First-principles data

crystal; system; method; remark; isotropic HFC of ⁸⁷Sr [MHz]; ⁸⁷Sr anisotropic hyperfine coupling b (A∥ = a + 2b) [MHz]
monoclinic hafnium oxide; strontium–tungsten complex (Sr_Hf–W_Hf), charge +1, spin 1/2, about C1 symmetry, nucleus: Sr with 7 O at 2.33 to 2.47 Å, part of the defect, 2.37 Å from the atom with the most spin; HSE06 hybrid DFT; "this charge is never the stable one; the isotropic part lacks core polarization"; -16.2; -5.20